formula  space group  method  mean distance from Nb to its 4 nearest neighbours [Å]
NbO2F  Cc  rVV10  1.929
fergusonite YNbO4  C2/c  r2SCAN meta-GGA  1.887